Simulation summary

crystal & space group & case & theory & remark & result & observed \\
\hline
rock-salt ScN (110) & - & 9.5 Å slab & LDA & doubtful: it includes the strain energy of another functional's geometry & specific surface energy 3.03 J m-2 & - \\
InGaAlN$_3$ & Imm2 & substitutional Cd on the In site (Cd$_{\mathrm{In}}$), substituted fraction x = 1/5 & PBEsol & - & length of lattice vector a 3.248 angstrom; unit-cell edge length b 3.236 angstrom; cell length c 14.07 angstrom; mean distance between the dopant and its 4 nearest neighbours 2.197 angstrom; volume change per atom 0.176 % & - \\
Li$_3$YBi$_2$ & P$\bar{3}$m1 & neutral missing Li atom (v$_{\mathrm{Li}}$) (14-fold site), pure-element reservoirs, 36-atom supercell & PBE & - & formation enthalpy 0.77 eV & - \\
monoclinic Y$_2$O$_3$ (100) & - & 18.2 Å slab & PET-OMAD-S (machine-learned potential) & - & specific surface energy 1.21 J m-2 & Y2O3 (monoclinic, C2/m): mean surface energy 2.78 J/m² (surface enthalpy) \\
TaW & Cmmm & - & PET-OMAD-S (machine-learned potential) & - & cell volume per atom 16.5 Å³/atom & - \\
Ge$_6$SeTe$_5$ & Cm & neutral missing Te atom (v$_{\mathrm{Te}}$) (site 1 of 5), 36-atom simulation cell & HSE06@PBE & - & theoretical width of the largest electronic gap close to E$_F$ 0.425 eV; theoretical electronic gap between occupied and empty levels 0.425 eV & - \\
bcc W & - & - & MACE-MPA-0 (machine-learned potential) & - & bulk modulus B$_0$ 368 GPa & bulk modulus 323.2 GPa (300 K) \\
Ge3Sn4Si & Cm & - & PW91 & doubtful: it includes the strain energy of another functional's geometry & energy relative to the composition-weighted average of Ge$_3$Si$_5$ and Ge$_3$Sn$_5$ in their Cm forms 33.53 meV atom⁻¹ & - \\
PdFe$_3$ & Fm$\bar{3}$m & - & rVV10 & - & theoretical band gap E$_g$ 0.00 eV & - \\
NbWMoS$_6$ & Cm & ultrathin sheet, 1 ML & PBE+D3(BJ) & - & vacuum work function 5.83 eV & - \\
HgZnSeTe (11$\bar{2}$0) & R3m & 4.3 Å slab & HSEsol & - & theoretical E$_g$ (direct) 2.378 eV & - \\
CrB-type ZrSi (010) & - & 10.0 Å slab & MACE-MPA-0 (machine-learned potential) & - & specific surface energy 1.87 J m-2 & - \\
hcp Co (10$\bar{1}$0) & - & 12.8 Å slab & PBE & - & N(E) within ~0.2 eV of E$_F$ 0.894 states/eV per atom; degree of spin polarisation around E$_F$ -64.43 %; max. atomic spin moment m$_s$ 1.787 μ_B & - \\
Ba3ZrTiSnO9 & Amm2 & - & LDA & - & directionally averaged hole effective mass (harmonic mean) 1.273 m_0 & - \\
SnGe$_4$Si (010) & Imm2 & 8.2 Å slab, dangling bonds saturated with H & PBEsol & - & E$_{vac}$ − E$_{CBM}$ 3.57 eV & - \\
NaGeN (11$\bar{2}$0) & P6$_3$mc & 9.3 Å slab & rVV10 & - & E$_{vac}$ − E$_{CBM}$ 2.39 eV & - \\
GaAlO$_3$ & R32 & - & PBEsol & - & length of lattice vector a 4.886 angstrom; cell length c 13.21 angstrom; ρ$_{calc}$ 5.279 g/cm3; average nearest-neighbor distance 1.895 angstrom; mean separation ⟨d⟩ between aluminum and its 6 closest neighbors 1.924 angstrom & - \\
Ta$_2$O$_5$ (010) & Pmmn & 19.7 Å slab & PBEsol & - & E$_{vac}$ − E$_{CBM}$ 4.86 eV & Ta2O5 (phase not stated): electron affinity 3.2 eV \\
FeCoSi$_4$ & R$\bar{3}$m & neutral missing Co atom (v$_{\mathrm{Co}}$), 24-atom simulation cell & PBE & - & average outward displacement of the defect's nearest neighbors 0.017 angstrom; max. displacement of host atoms 0.072 angstrom & - \\
AgCuCl2 & P3m1 & (11-20) surface, 7.9 Å film & PBE & - & valence band maximum below the vacuum level 5.46 eV & - \\
CdZn$_4$S$_4$Te & Cm & neutral Te-on-S antisite defect (Te$_{\mathrm{S}}$) (site 4 of 4), pure-element reservoirs, 30-atom supercell & PET-OMat-S (machine-learned potential) & - & formation enthalpy 0.65 eV & - \\
SnSi$_2$CGe$_2$ & Imm2 & - & PET-MAD-S 1.6 (machine-learned potential) & - & bulk modulus B$_0$ 92 GPa & - \\
Ga$_3$AlAs$_2$Sb$_2$ & P3m1 & neutral missing Ga atom (v$_{\mathrm{Ga}}$) (next to 1 As and 3 Sb), pure-element reservoirs, 32-atom supercell & PBEsol & doubtful: it includes the strain energy of another functional's geometry & formation enthalpy 1.48 eV & - \\
Nb$_4$TeS$_3$Se$_4$ & - & ultrathin sheet & LDA & - & formation enthalpy -0.89 eV atom⁻¹ & - \\